Simulation summary

compound; symmetry; case; theory; result
SrSmTl2; P4/mmm; -; BEEF-vdW; "calculated density 8.38 g/cc; N(EF) 0.77 per eV per atom"
monoclinic Fe2Zn; C2/m; -; r2SCAN; magnetic moment 1.78 Bohr magnetons per atom
hexagonal IrB (iridium monoboride); P63/mmc; -; r2SCAN; N(EF) 0.143 per eV per atom
chalcopyrite BeSiSb2 (100) surface; -; -; r2SCAN+rVV10; VBM depth below vacuum 5.17 eV
tetragonal Ca4Tc5O20; I41/a; -; r2SCAN; "elastic shear modulus 29 GPa; tensile modulus 76 GPa"
tetragonal LiBeVO4; I-4; Va_O^0 defect, oxygen chemical potential at its upper limit; r2SCANh; formation enthalpy 5.64 eV
orthorhombic Ni3GaAlSi4 (051) surface; Imm2; without spin polarization; r2SCAN; E_surf 1.56 J m⁻²
ThCo3; R-3m; -; r2SCAN; "largest atomic magnetic moment 1.95 Bohr magnetons; magnetisation μ0M 0.00 T; absolute spin polarisation at the Fermi level 0.00 %; energy of the lowest non-ferromagnetic order relative to the ferromagnetic state -26.8 meV per magnetic atom"
BaSc15Te16; P-3m1; -; r2SCAN+rVV10; average volume per atom 26.4 Å^3/atom
orthorhombic TaNb3Pt4In3Ga; I222; -; r2SCAN+rVV10; "calculated density 11.73 g/cc; formation energy with respect to competing phases 55 meV/atom; cohesive energy 5.90 eV/atom"
rhombohedral CaCdHf2O6; R3; -; HSE06; theoretical bandgap energy 4.78 eV
Ag32O16N16SeS7; P1; -; r2SCANh; magnetic moment 0.00 Bohr magnetons per atom